Bi2Sb2SeTe5, neutral Bi vacancy (next to 1 Se and 5 Te) in a sheet, 20-atom cell; PBEsol (remark: doubtful); work function Φ: 5.24 eV
brezinaite (Cr₃S₄), (001) surface plane, 16.2-Å-thick slab; PW91; work function Φ: 5.06 eV
Ag2 In1 (112̄0) [R3m], 4.5-Å-thick slab; r2SCAN; work function Φ: 4.47 eV
GeSb2Se4 [R3m], sheet, 2 layers; optB88-vdW (remark: doubtful); work function Φ: 4.75 eV
ordered Hf₀.₅Ti₀.₅Te₂, neutral titanium monovacancy in a sheet, supercell of 36 atoms; PBEsol; work function Φ: 5.06 eV
NaCd [Pmmn], (010) surface, 13.1 Å film; LDA; work function Φ: 2.55 eV
ordered Cs₀.₅Rb₀.₅ (110) [Pm3̄m], 16.3-Å-thick slab; PBE; work function Φ: 2.13 eV
B1 Fe1 Ni1 (010) [Ima2], 7.5-Å-thick slab; PBEsol; work function Φ: 4.03 eV